DFT results

crystal  space group  case  functional  remark  result
TiMn2O6  P-31m  (10-10) surface, 8.3 Å film  hybrid DFT (HSE06)  not the ground state  calculated band gap 1.5 eV
Hf3Se4Te2  C2/m  2D slab, 1L  TM  doubtful: it includes the strain energy of another functional's geometry  formation energy -1.2 eV/atom
Pb3SnSe3Te  P4mm  (110) surface plane, 15.7 Å thin film  PET-OMat-S (machine-learned potential)  -  surface energy 0.2 J/m2
Nb3Rh  Pm-3n  As substituting for Rh, 1 in 8  hybrid DFT (HSE06)  -  substitution energy -0.2 eV